| compound | symmetry | system | expt. | method | result |
|---|---|---|---|---|---|
| calcite-type iron(II) carbonate | - | +6.75% shear strain between [1-100] and [0001] | unstrained FeCO3 (calcite type, R-3c): ordered moment = 5 μB (for Fe, neutron diffraction) | PBEsol | density of states within about 0.2 eV of the Fermi level 0.876 states/eV per atom; spin polarisation near the Fermi level -100 %; largest spin moment on one atom 3.586 μB; energy relative to the unstrained cell 6.201 meV/atom; shear stress 3.170 GPa |
| HfNb₂CN₂ | No. 107 | on the lattice of HfZr2CN2 | - | LDA | density of states within about 0.2 eV of the Fermi level 0.345 states/eV per atom |